formula; symmetry; system; theory; result
NbCr2InB4; Pmmm; -; r²SCAN; near-Fermi-level density of states (DOS, window half-width ≈ 0.2 eV) 0.465 states/eV per atom
hexagonal trinickel phosphide (Ni3P); P6_322, No. 182; -; r²SCAN; "near-Fermi-level density of states (DOS, window half-width ≈ 0.2 eV) 0.410 states/eV per atom; elastic tensor component C11 -314.2 GPa; elastic tensor component C12 715.0 GPa; elastic tensor component C13 153.5 GPa; elastic tensor component C33 196.7 GPa; elastic tensor component C44 10.28 GPa"
cubic niobium (Nb); Pm-3n, No. 223; -; vdW-DF3-opt1; near-Fermi-level density of states (DOS, window half-width ≈ 0.2 eV) 1.441 states/eV per atom
rhombohedral LuRbO2; R-3m, No. 166; keeping the LuAuO2 lattice; TM; "near-Fermi-level density of states (DOS, window half-width ≈ 0.2 eV) 0.197 states/eV per atom; average Fermi velocity 1.438 10⁵ m/s"